Computed values

ordered Sn0.625Si0.375 (#156) by PBE -> V/N 30.0 A^3/atom
Y3Sc2In3N8 (#8) by PET-OMat-S (machine-learned potential) -> V/N 13.3 A^3/atom